Mo3W4 [#139], +2% [110] uniaxial strain, lateral dimensions fixed / PBEsol / energy relative to the unstrained cell 9.217 meV/atom / uniaxial stress, positive in tension 9.533 GPa